Calculated properties

rVV10 gives S incorporated on the Se sublattice (site 3 of 7) in TiMo₃Se₇Te (space group No. 1) (substituted fraction x = 1/14) an average DOS within approximately ±0.4 eV of the Fermi level of 0.415 states/eV per atom.